Computed values

trigonal ThNa₂F₆ in P3̄1m, neutral Na vacancy, pure-element reservoirs, 27-atom supercell
functional: PBEsol
defect formation enthalpy ΔHf: 6.85 eV